Q: What does PBEsol give for Bi3 Ge4 Sb1 Se10 (Pm)?
A: The crystal density is 6.370 g/cm^3, the average nearest-neighbour interatomic distance is 2.649 Å, the cell length a is 9.017 Å, the b-axis lattice constant is 5.711 Å, the lattice parameter c is 9.265 Å and the β (conventional cell) is 91.99 °.

Q: What does PBEsol give for Mg2SiGeO6 (Cm)?
A: The crystal density is 4.215 g/cm^3, the average nearest-neighbour interatomic distance is 1.817 Å, the cell length a is 10.89 Å, the b-axis lattice constant is 2.876 Å, the lattice parameter c is 6.390 Å and the β (conventional cell) is 105.0 °.

Task: estimate the PBEsol result for Pt1 S6 Se2 Sn3 (R-3m).
Answer: crystal density 5.322 g/cm^3, average nearest-neighbour interatomic distance 2.486 Å, cell length a 7.462 Å, lattice parameter c 17.50 Å, average distance d_avg from S to the 3 nearest atoms 2.511 Å and average distance d_avg from Se to the 3 nearest atoms 2.706 Å

Q: What does r2SCAN give for CsPbI2Br perovskite (P4/mmm)?
A: The crystal density is 4.659 g/cm^3, the average nearest-neighbour interatomic distance is 3.328 Å, the cell length a is 6.365 Å, the lattice parameter c is 5.928 Å, the average distance d_avg from Br to the 2 nearest atoms is 2.964 Å and the average distance d_avg from I to the 2 nearest atoms is 3.183 Å.